Within ωB97M-V//r2SCAN+rVV10, the reaction O-H* + Ru(EtCp)2 → O-Ru(EtCp)* + EtCpH (Ru(EtCp)2 = bis(ethylcyclopentadienyl)ruthenium) on a-Al2O3 with a surface OH coverage of 7.2 per nm² (1.11 nm² periodic slab model) (remark: not checked against measurements; one patch of a glass that a learned potential made; the slab has a lower form) is found to have an energy change of reaction from isolated reactants to adsorbed products of 0.52 eV, an energy of the separated products relative to the separated reactants of 1.45 eV and a product desorption energy of 0.93 eV.

the elementary step *Al(CH3CH(CH2)CH3)3F → *Al(CH3CH(CH2)CH3)3 + *F over the Al-terminated Al3Ti (110) facet was studied in r2SCAN+rVV10//rev-vdW-DF2 (remark: this method puts whole depositions too far uphill), where its energy of reaction with all species adsorbed separately equals 0.54 eV.

the elementary step SiC* → C* + Si* on IrAl(110) (Al/Ir-terminated) was studied in RPBE//rev-vdW-DF2 (remark: not checked against measurements), where its energy of reaction with all species adsorbed separately equals -0.13 eV.

Within r2SCAN+rVV10//rev-vdW-DF2, the reaction CH2C(C)CH* + O* → CHC(C)CH* + OH* on Mo(111) (remark: not checked against measurements) is found to have an energy of reaction with all species adsorbed separately of 0.44 eV.

The reaction BuSH → SBu* + H* (by S-H scission; BuSH = butanethiol) on model Ru native oxide: disordered RuO2 overlayer on Ru(0001), 3.8 OH per nm² (1.57 nm² periodic slab model) was studied in RPBE//r2SCAN+rVV10 (remark: not checked against measurements; its electronic state is in doubt; one patch of a glass that a learned potential made), where its energy change of reaction from isolated reactants to adsorbed products equals 0.07 eV.

The reaction Si-O + H2O → Si-OH + H-O of one molecule with one Si-O bond in glassy CaMgSi2O6 (one representative site: d(Si–O) = 1.62 Å, attacked Si neighbors 4 O, leaving O neighbors 1 Si + 2 Ca, ∠Si–O–X = 94°, 108° from this bond) was studied in rev-vdW-DF2 on r2SCAN+rVV10 geometries (remark: the same calculation in r2SCAN+rVV10 missed its lab check on reaction energies; a learned potential made the glass; other bonds change too; the search is unsure in glasses with a metal), where its reaction energy ΔE referenced to the isolated molecule and the bare glass, negative if favorable equals 0.27 eV.

SiCl2CH3* → CH3* + SiCl2* on hex. MoSi2(10-11) (Si-term.) was studied in optB88-vdW//rev-vdW-DF2 (remark: not checked against measurements), where its energy of reaction with all species adsorbed separately equals -0.35 eV.

Within rev-vdW-DF2, CH3N(CH3)CH2C(CH3)(O)O* → CH3N(CH3)CHC(CH3)(O)O* + H* on Cu(111) (remark: not checked against measurements) is found to have an energy of reaction with all species adsorbed separately of 0.72 eV.